Computed values

Calculations on an aluminum atom occupying a cobalt lattice site (next to 8 Co and 4 Ti) in Co5RhTi2 (I4/mmm) (1 of 20 replaced) with r2SCAN (remark: doubtful) yield a net magnetic moment of the simulation cell (spin only) of 18 Bohr magnetons.
With PBEsol, we obtain for the (100) surface of alpha-VIr (Cmmm) (11.5 Å film) a γ_surf of 3.54 J m-2.
With r2SCAN, we obtain for Sn2CdBeAs4(100) surface (I-4) (5.8 Å thick film) an ionization energy of 4.89 eV.
With PET-OMat-S (machine-learned potential), we obtain for a neutral carbon-on-nitrogen antisite defect (site 2 of 3) in Zr8C3N4 (C2/m) (30-atom host supercell, chemical potentials taken from the elemental phases) a ΔEf of 1.61 eV.
Calculations on In2Ca6O (Fm-3m) with r2SCAN yield a unit cell dimension a of 9.963 angstrom.
With r2SCAN+D3(BJ), we obtain for a neutral indium-on-silver antisite defect (site 3 of 8) in In3Ag8Au (P3m1) (simulation box of 48 atoms) (remark: doubtful) a density of states within about 0.4 eV of the Fermi energy of 0.236 states/eV per atom.
Calculations on the (0001) surface of corundum-type In2O3 (R-3c) (4.9 Å film) with GW (G0W0@r2SCAN) yield a calculated band-gap energy of 3.22 eV. When bulk In2O3 (corundum (α), R-3c) is measured, the optical gap is 3.7 eV.
With HISS, we obtain for Co2Rh3Ru(11-20) surface (P3m1) (4.0 Å thick film) a magnetic moment of 1.67 Bohr magnetons per atom.
With r2SCAN, we obtain for a neutral Cd-on-Zn antisite in Cd3ZnS2Se2 (Cmm2) (32-atom cell) a calculated largest eigenvalue gap in the neighborhood of the Fermi level of 1.358 eV and a calculated HOMO-LUMO gap of 1.358 eV.
With PBEsol+D3(BJ), we obtain for a germanium atom occupying a phosphorus lattice site in ADP (H6PNO4) (I-42d) (1 of 4 replaced) (remark: doubtful: the cell's symmetry or starting geometry may have kept it from a lower structure) a maximum spin magnetic moment on a single atom of 0.095 Bohr magnetons.
Calculations on SnGe2(100) surface (I-4m2) (8.4 Å layer with hydrogen surface passivation) with HSE06 yield an ionization energy of 4.67 eV.
With PBEsol, we obtain for VHf4N4 (I4/m) a density of states within about 0.2 eV of the Fermi energy of 0.382 states/eV per atom.
Calculations on a neutral tin-on-scandium antisite defect (12-fold site) in Sn2Sc6Ge (P31m) (simulation box of 27 atoms) with HSE06 yield a density of states within about 0.4 eV of the Fermi energy of 0.707 states/eV per atom.
Calculations on cesium bromide(11-20) surface (P63/mmc) (12.4 Å thick film) with r2SCAN yield an electron affinity (EA) of 0.98 eV.
With LAK, we obtain for CsCl-type InRh (Pm-3m) a density of states within about 0.4 eV of the Fermi energy of 0.495 states/eV per atom.
Calculations on neutral interstitial strontium in Bi2Sr4Sb (I-42d) (28-atom host supercell, chemical potentials taken from the elemental phases) with r2SCAN yield a ΔEf of 0.25 eV.
Calculations on Nb substituting for V (site 3 of 3) in Ba2V3O9 (P21) (1 in 6) with r2SCAN+D3(BJ) yield a net magnetic moment of the simulation cell (spin only) of 2 Bohr magnetons and a maximum spin magnetic moment on a single atom of 1.533 Bohr magnetons.
Calculations on the (001) surface of VSi2O6 (C2/c) (7.5 Å film) with r2SCAN yield a density of states within about 0.2 eV of the Fermi energy of 0.161 states/eV per atom, a spin polarization near EF of 100 % and a maximum spin magnetic moment on a single atom of 1.619 Bohr magnetons.
With PBEsol, we obtain for La3Cu2BiO8 (P4mm) (remark: doubtful: the average over energy may be far from the value at the Fermi level itself, and can even change the other way) a density of states within about 0.4 eV of the Fermi energy of 0.289 states/eV per atom.
With PBEsol, we obtain for Co2NdB2(100) surface (I4/mmm) (3.5 Å thick film) a γ_surf of 2.60 J m-2.
Calculations on a gold atom occupying a titanium lattice site (site 2 of 2) in Ni3Ti-type Pd3Ti (1 of 12 replaced) with WC (remark: doubtful: it includes the strain energy of another functional's geometry) yield a ΔE_sub of 1.79 eV.
Calculations on Sb substituting for Ge in Zr4RhGe (I422) (1 in 4) with r2SCAN yield a ΔE_sub of 0.39 eV.
Calculations on Y3Zn (Cmmm) with r2SCAN yield a compression modulus of 45 GPa.
With HSE06, we obtain for a neutral Br vacancy (site 1 of 2) in NaSr2InBr6 (R3) (30-atom cell) a calculated largest eigenvalue gap in the neighborhood of the Fermi level of 2.467 eV, a calculated HOMO-LUMO gap of 1.223 eV, a net magnetic moment of the simulation cell (spin only) of 1 Bohr magnetons and a maximum spin magnetic moment on a single atom of 0.165 Bohr magnetons.